Calculated properties

| formula | system | method | remark | average Ga 2p binding energy shift for 16 sites occupied by Ga, with respect to the Ga average in the defect-free film [eV] | ΔEB(Ga 2p) relative to the Ga average in the defect-free film (minimum of 16 Ga sites) [eV] | Ga 2p core-level binding energy shift relative to the Ga average in the defect-free film (maximum over 16 sites where the atom is Ga) [eV] | 1σ of the Ga 2p CLS (N = 16 sites with Ga as that atom) [eV] | average In 3d binding energy shift for 32 sites occupied by In, with respect to the In average in the defect-free film [eV] | ΔEB(In 3d) relative to the In average in the defect-free film (minimum of 32 In sites) [eV] |
|---|---|---|---|---|---|---|---|---|---|
| low-density non-crystalline InGaZnO4 (mass density 4.75 g/cm³) | metal with a share of the trapped electrons at an O vacancy (charge 0) | r2SCAN ΔSCF | not checked against measurements; a learned potential made the glass; some sites aren't minima in HSE06; some sites include a lasting rearrangement of the glass | -0.44 | -0.93 | -0.04 | 0.30 | -0.25 | -1.04 |